non-crystalline InGaZnO4 formed by cooling at 270 kelvin per picosecond, O atom (neighbours Ga at 1.87 Å (which has 4 O), Zn at 1.99 Å (4 O), Zn at 2.07 Å (4 O), Zn at 2.15 Å (6 O)), defect-free, quenched sample 4, 1 eV broadening, energy scale calibrated to ZnO's measured peak
functional: r2SCAN with half a core hole
remark: such values missed their lab check; a learned potential made the glass
onset of the O K-edge absorption (where the cross-section reaches 0.25 Mb): 532.36 eV
centroid of the O K-edge absorption (over 528 to 548 eV): 538.80 eV
peak energy of the O K-edge absorption (1st of 3 peaks): 535.4 eV
peak energy of the O K-edge absorption (2nd of 3 peaks): 537.7 eV
peak energy of the O K-edge absorption (3rd of 3 peaks): 546.2 eV